{"compound": "ordered Sc0.5In0.5N", "space_group": "No. 123", "system": "+1% uniaxial strain along [001]", "method": "PET-MAD-S 1.6 (machine-learned potential)", "lowest zone-centre optic mode frequency (negative when imaginary) [cm⁻¹]": 169.0}
{"compound": "ordered Mg0.5Hg0.5Te", "space_group": "No. 156", "method": "WC", "θD^el [K]": 143.2}
{"compound": "Pb3NbPO8", "space_group": "No. 160", "method": "vdW-DF-cx", "calculated band gap Eg [eV]": 2.77}
{"compound": "BaO2", "space_group": "Pnma", "method": "AM05", "ΔE relative to I4/mmm [meV atom⁻¹]": 13.88}
{"compound": "CsRbPtCl6", "space_group": "No. 216", "system": "at 1.5 GPa", "method": "HSE06@PBE", "calculated band gap Eg [eV]": 3.18}
{"compound": "ordered GeS0.75Se0.25", "space_group": "No. 166", "method": "PET-OMAD-S (machine-learned potential)", "bulk modulus B [GPa]": 70}
{"compound": "Au5Ag6Sb3", "space_group": "No. 156", "method": "SevenNet-0 (machine-learned potential)", "remark": "without LO-TO splitting", "top zone-centre optical mode [cm⁻¹]": 150}
{"compound": "Eu3Co7Ni2Ga6", "space_group": "No. 38", "method": "PBE+U", "V/N [A^3/atom]": 15.8}